Computed values

When p-type carriers in Rb$_3$ZnH$_5$ in I4/mcm, tetragonal is calculated with HSE06 with spin–orbit coupling, the Seebeck coefficient (1e+18 cm⁻³ doping, 300 K) is 504 μV K⁻¹, the Seebeck coefficient (1e+19 cm⁻³ doping, 300 K) is 308 μV K⁻¹, the Seebeck coefficient (1e+20 cm⁻³ doping, 300 K) is 133 μV K⁻¹ and the Seebeck coefficient (1e+21 cm⁻³ doping, 300 K) is 37 μV K⁻¹.